dissociation of adsorbed Mo(C6H6)(CO)3 to adsorbed Mo(CO)3 and C6H6 on the Mo(110) surface with NH preadsorbed at a coverage of 9.1 nm⁻², 1.75 nm² cell; harmonic transition-state theory on r2SCAN+rVV10//rev-vdW-DF2 (remark: the same calculation in rev-vdW-DF2 missed its lab check on clean surfaces' barriers; counts from the reactant's rearranged layer; the top may be too high, as its layer is in a higher form than the reactant's; only an estimate, as no saddle converged; may be too fast, as any rise to the separated fragments isn't counted); log10 of the reaction probability per collision from the gas (300 °C, if the layer doesn't block it) 0.0
RuO4(a) → RuO3(a) + O(a) on the Ru(10-15) surface with a preadsorbed hydrogen density of 14.8 atoms/nm², 1.35 nm² cell; harmonic transition-state theory on optB88-vdW//rev-vdW-DF2 (remark: the same calculation in rev-vdW-DF2 missed its lab check on clean surfaces' barriers; the layer has a lower arrangement that the search missed; may be too fast, as any rise to the separated fragments isn't counted; further bonds break past the saddle); log10 of the reaction probability per collision from the gas (300 °C, if the layer doesn't block it) 0.0
the reaction Rh(acac)(cod)* → Rh(cyclo[CH2CH2CHCHCH2CHCHCH])(acac)* + H* on Rh(111) precovered with 11.4 Al per nm², 1.57 nm² cell, acac: acetylacetonate, cod: 1,5-cyclooctadiene; harmonic transition-state theory on optB88-vdW//rev-vdW-DF2 (remark: the same calculation in rev-vdW-DF2 missed its lab check on clean surfaces' barriers; the layer has a lower arrangement that the search missed; the search may have missed a lower arrangement of the layer; may be too fast, as any rise to the separated fragments isn't counted); log10 of the reaction probability per collision from the gas (300 °C) 0.0
reaction Ir(cod)(Cp)* → Ir(cyclo[CCH2CH2CHCHCH2CH2CH])(Cp)* + H* on Ir(211) precovered with 7.7 CO per nm², 1.82 nm² cell, cod: 1,5-cyclooctadiene; harmonic transition-state theory on rev-vdW-DF2 (remark: this method missed its lab check on clean surfaces' barriers; any barrier to entering the layer is left out; may be too fast, as any rise to the separated fragments isn't counted); log10 of the reaction probability per collision from the gas (300 °C, if the layer doesn't block it) 0.0